Within the mean of r2SCAN and BEEF-vdW, O adsorbed on monolayer Tc on Ir(111) is found to have an O adsorption energy at 1/4 ML coverage of -3.74 eV, an adsorption energy of oxygen on increasing the coverage from 1/4 to 1/2 ML of -3.42 eV, an E_ads(O) from 1/2 to 1 ML of -3.01 eV, a work function shift at 1/4 ML coverage of 0.01 eV, a wavenumber of the perpendicular mode of adsorbed O at 1/4 ML of 504 cm^-1 and an energy change ΔE for reversing the order of the top two layers beneath an oxygen adlayer of 0.45 eV/atom. sample 1 of the Ge/amorphous Ti₀.₅₀Ge₀.₅₀ junction with Ge replaced by Ga at site 7 of the film (neighbour shell of 7 Ti and 1 Ge) was studied in a tunnelling model on r2SCAN (VASP, relaxed, force limit: 0.01), where its log₁₀[ρc/(Ω cm²)] equals -9.10. the B(OH) + H₃Si–GeH₃ insertion reaction was studied in CCSD(T) at the basis limit, where its insertion barrier height equals 65.11 kJ mol⁻¹, its product energy relative to separated reactants equals -166.75 kJ mol⁻¹ and its S–T gap of the attacking species equals 299.75 kJ mol⁻¹. Within LDA (SIESTA, on a learned potential's structure, basis: double-ζ polarised, transmission mesh ang: 130), a Σ3(112) grain boundary in Ir with P at interstitial site 1 is found to have an area-specific resistance of 0.6006 fΩ m². Within BEEF-vdW (Quantum ESPRESSO, free layers: 2, k points: 12, layers: 4), O₂/Ru(0001) (clean surface, strain ε = +2%) is found to have an O₂ dissociation barrier of 0.00 eV, a dissociative ΔE_ads of O₂ of -5.42 eV and a WF before O₂ adsorption of 5.12 eV. the Ru (101̄1) GB with C interstitials at sites 1 and 3 was studied in r2SCAN (our DFT code, relaxing), where its segregation energy per defect equals -0.379 eV, its grain boundary energy (GBE) equals -0.329 J m⁻², its excess volume per unit area equals 1.04 Å and its area-specific resistance equals 0.9585 fΩ m². a Σ = 13 (134) molybdenum grain boundary with one S atom in place of the loosely packed Mo atom and another in place of the tightly packed one was studied in LDA (SIESTA, on a learned potential's structure, single-ζ), where its area-specific resistance equals 1.113 fΩ m². Within PET-MAD (a learned potential), the Ru(202̄1) GB with O_i at sites 1 and 3 and O_Ru at the large-volume site is found to have a segregation energy per defect of -1.34 eV, a grain boundary energy (GBE) of -1.85 J m⁻² and an excess volume per unit area of 1.31 Å. an O adlayer on a monolayer Pt film atop Rh on the Ir(111) substrate was studied in PET-MAD (a learned potential), where its O adsorption energy at 1/4 ML coverage equals -1.58 eV, its adsorption energy of oxygen on increasing the coverage from 1/4 to 1/2 ML equals -0.974 eV, its E_ads(O) from 1/2 to 1 ML equals 0.28 eV and its wavenumber of the perpendicular mode of adsorbed O at 1/4 ML equals 441 cm^-1. Ga substituting for Ge in plane 4 (site 3, 2 Ge and 2 Si neighbors) at the a-Ti₀.₅₀(Si,Ge)0.50/Si₀.₅Ge₀.₅ interface, sample 1 was studied in r2SCAN (VASP, relaxed, force limit: 0.01), where its segregation energy relative to the bulk equals -0.268 eV, its n-SBH change equals 0.789 eV and its dopant-induced volume change ΔV equals -1.29 Å³. As substituting for Si in plane 4 (site 4, 4 Si neighbors) at the a-Ti₀.₅₀Si₀.₅₀/Si interface, sample 14 was studied in HSE06 (our DFT code, unrelaxed), where its segregation energy relative to the bulk equals -0.223 eV and its n-SBH change equals -0.672 eV. the Al jump along Ge-O-Si(IV), with Ge substituted for Si(III), across Si-O-Si linkage no. 40 (159°) in model A of the Si(111)–SiO₂ interface at a strain of +1.5% was studied in PET-MAD (a learned potential), where its ΔE of the hop equals 1.49 eV and its migration energy equals 2.75 eV. Within r2SCAN (VASP, relaxed), In substituting for Si in plane 4 (site 2, 4 Si neighbors) at the a-Ti₀.₅₀Si₀.₅₀/Si interface, sample 3 is found to have a segregation energy relative to the bulk of -0.788 eV, an n-SBH change of 0.596 eV and a dopant-induced volume change ΔV of 5.43 Å³. Within PET-MAD (a learned potential), the W Σ13(510) GB + S_i (site 1) is found to have a segregation energy per defect of -3.38 eV and an excess volume per unit area of 0.491 Å. Within PET-MAD (a learned potential), oxygen adsorbed on a Pb bilayer on Sc(0001) at a strain of +3% is found to have an O adsorption energy at 1/4 ML coverage of -2.32 eV, an adsorption energy of oxygen on increasing the coverage from 1/4 to 1/2 ML of -2.61 eV, an E_ads(O) from 1/2 to 1 ML of -2.78 eV and a wavenumber of the perpendicular mode of adsorbed O at 1/4 ML of 320 cm^-1. As replacing Ge on the amorphous side of the Ti₀.₅₀(Si,Ge)0.50/Si₀.₅Ge₀.₅ contact (site 24 of wide sample 6, 7-fold Ti coordination) was studied in r2SCAN (VASP, relaxed, k points: 3), where its segregation energy relative to the bulk equals -1.41 eV, its n-SBH change equals -0.0133 eV and its dopant-induced volume change ΔV equals 0.657 Å³.